Formula & Symmetry & Case & Theory & Density of states within about 0.4 eV of the Fermi level [states/eV per atom] \\
\hline
HfTiP & P31m & Zr substituting for Hf, 1 in 9 & HSE12s & 0.673 \\